Computed values

1. LuDyS3 (space group R32, No. 155): hybrid DFT (HSE06) (remark: 4f levels left out) calculated band gap 3.3 eV
2. NbI3Br2 (space group P6_3/mmc, No. 194): optB86b-vdW volume 43 Å³ per atom